{"compound": "orthorhombic Co2Ni3Pt(010) slab", "space_group": "Amm2", "system": "slab thickness = 6.4 Å", "method": "PBEsol", "mean distance to the nearest neighbour [Å]": 2.371, "distance between the film's outermost nuclei [Å]": 5.214, "shortest distance between two atoms [Å]": 2.309}
{"compound": "Ti2W2CN", "space_group": "I-4m2", "system": "(100) surface, 6.3 Å film", "method": "r2SCAN", "surface energy [J/m2]": 2.24}
{"compound": "trigonal Pt4SSe9V", "space_group": "P3m1", "system": "point defect Te_Se (site 8 of 9), substitution level 1/27", "method": "rVV10", "remark": "doubtful: the cells may differ in a second way, such as a distortion that only some of them made, so their differences needn't come from the stated change", "density of states within about 0.4 eV of the Fermi level [states/eV per atom]": 0.377, "spin polarisation near the Fermi level [%]": 45.14, "net spin moment of the cell [μB]": 4.098, "largest spin moment on one atom [μB]": 1.522}
{"compound": "monoclinic CoHf2Ni6(001) slab", "space_group": "C2/m", "system": "slab thickness = 5.9 Å", "method": "optPBE-vdW", "net magnetic moment [μB/atom]": 0.17}
{"compound": "tetragonal Al8Cu3Ir2Ni3", "space_group": "P4mm", "system": "neutral point defect v_Ir (8-fold site), pure-element reservoirs, 32-atom supercell", "method": "HSE06", "remark": "doubtful: it includes the strain energy of another functional's geometry", "formation energy [eV]": 2.13}
{"compound": "tetragonal ordered AgBr0.75I0.25", "space_group": "I-42m", "system": "neutral point defect v_Br (site 2 of 2), 32-atom host supercell", "method": "mTASK", "remark": "doubtful", "net spin moment of the cell [μB]": 1}
{"compound": "hexagonal Ni2PtZn3Zr3", "space_group": "P-62m", "method": "r2SCAN", "density of states within about 0.2 eV of the Fermi level [states/eV per atom]": 0.661}
{"compound": "tetragonal PdPt5", "space_group": "P4/mmm", "method": "LDA (VWN)", "density of states within about 0.4 eV of the Fermi level [states/eV per atom]": 1.609}
{"compound": "monoclinic BaO3RhSr(100) slab", "space_group": "C2/m", "system": "slab thickness = 19.6 Å", "method": "PBEsol", "density of states within about 0.2 eV of the Fermi level [states/eV per atom]": 0.352}
{"compound": "rhombohedral AlAu4MgZn2(10-10) slab", "space_group": "R-3m", "system": "slab thickness = 3.9 Å", "method": "HSE06", "remark": "doubtful: it includes the strain energy of another functional's geometry", "surface energy [J/m2]": 0.96}
{"compound": "orthorhombic NaCuF3 (sodium trifluorocuprate)", "space_group": "Pnma", "system": "(100) facet, slab thickness = 5.6 Å", "method": "PBEsol", "work function [eV]": 6.06}
{"compound": "MgNi2H3", "space_group": "Cmce", "method": "PBEsol", "density of states within about 0.4 eV of the Fermi level [states/eV per atom]": 0.277, "shear modulus (Hill average) [GPa]": 61.81, "Young's modulus (Hill average) [GPa]": 159.5, "Poisson's ratio (Hill average)": 0.290, "longitudinal speed of sound in a polycrystal [km/s]": 6.272, "transverse speed of sound in a polycrystal [km/s]": 3.410}
{"compound": "Hf3Ti2Se9Te", "space_group": "P3m1", "system": "neutral Se vacancy (site 1 of 9), 45-atom cell", "method": "HSE06+D3(BJ)", "remark": "doubtful: the run may have ended in a false, metastable or unconverged electronic or spin state", "density of states within about 0.4 eV of the Fermi level [states/eV per atom]": 0.282}
{"compound": "MgCdTe2", "space_group": "Pmc21", "system": "(110) surface, 4.0 Å film", "method": "BLYP+D3(BJ)", "electron affinity [eV]": 2.83}
{"compound": "tetragonal AgMg2Ni(110) slab", "space_group": "P4/mmm", "system": "slab thickness = 10.8 Å", "method": "mBEEF", "remark": "doubtful: it includes the strain energy of another functional's geometry", "surface energy [J/m2]": 1.10}
{"compound": "CuIrRu", "system": "(101)-cut slab, about 10 Å thick, with silver in place of the outermost copper", "method": "r2SCAN", "density of states within about 0.2 eV of the Fermi level [states/eV per atom]": 0.920}